First-principles data

| Formula | Symmetry | Case | Method | Ground-state Bader charge of Si [e] | Bader charge difference Δq of Si (defective minus pristine crystal) [e] |
|---|---|---|---|---|---|
| α-quartz SiO₂ | P3₂21 | oxygen–silicon divacancy, charge -2, atom: Si with 5 O at 1.65 to 1.83 Å, 1.8 Å from the defect | DFT-r2SCAN | 3.24 | 0.01 |